{"compound": "low-density amorphous InGaZnO4 (5.24 g/cm³)", "system": "In atom (neighbours O at 2.06, 2.12, 2.13, 2.24, 2.27 and 2.60 Å; nearest metal Ga at 3.11 Å; 4.0 Å from the defect) at an O vacancy holding one H (charge 0; as H on metal; the missing O was bonded to 2 Ga and 1 Zn; nearest metals Ga at 1.8 Å, Ga at 2.0 Å, Zn at 2.3 Å, In at 3.4 Å and In at 3.9 Å)", "method": "r2SCAN meta-GGA", "remark": "a learned potential made the glass; it may ionize in a larger cell; this form is never the stable one in HSE06", "site-projected s spin magnetisation (PAW sphere) [electrons]": 0.003, "np↑ − np↓ within the atomic PAW sphere [electrons]": 0.000, "nd↑ − nd↓ in the atom's PAW sphere [electrons]": 0.000}